Computed values

Task: estimate the PET-MAD-S 1.6 (machine-learned potential) result for triclinic KAgMgSeS (P1̄).
Answer: ΔEf -1.1 eV atom⁻¹

Task: estimate the PET-OMat-S (machine-learned potential) result for rhombohedral Sb₄Al₄NAs₇ (R3m).
Answer: ΔEf 0.0 eV atom⁻¹

Task: estimate the DFT (LDA) result for tetragonal Al₅P₂AsN₂ (I4̄m2).
Answer: ΔEf -0.8 eV atom⁻¹

Q: What does rMS-RPBEl give for PdAgNiSn2 (P3m1)?
A: The ΔEf is -0.3 eV atom⁻¹.